TASK predicts that W on Ga's site with added H near the interface of amorphous SiO2 on amorphous InGaZnO4 (model 2) (2.5 Å into the amorphous InGaZnO4 from interface 1) (remark: one site in one model; shallow levels aren't counted; the passivant doesn't stay bonded at the defect; includes a wider rearrangement of the stack; its depth differs with its charge) has a preferred charge state for a Fermi level at the valence band top of amorphous InGaZnO$_{4}$ of 4 e and a stable charge state at the CBM of amorphous InGaZnO$_{4}$ of 0.00 e.
r2SCAN meta-GGA gives Ga-site Mg near the a-Al$_{2}$O$_{3}$/a-InGaZnO$_{4}$ interface (2.3 Å from interface 1 on the amorphous InGaZnO$_{4}$ side) (remark: one site in one model; shallow levels aren't counted; includes a wider rearrangement of the stack) a preferred charge state for a Fermi level at the valence band top of amorphous InGaZnO$_{4}$ of 1 e and a stable charge state at the CBM of amorphous InGaZnO$_{4}$ of -1 e.